r2SCAN meta-GGA predicts that Sc2Ni (Fd-3m) has a zz component of the Ni electric-field-gradient tensor in its principal axis system of 0.87 ×10²¹ V/m², an asymmetry parameter of the electric field gradient at Ni of 0.00, a magnitude of e²qQ/h at the Ni site of 3.40 MHz and a position of the highest-frequency peak in the nickel NQR spectrum of 1.70 MHz.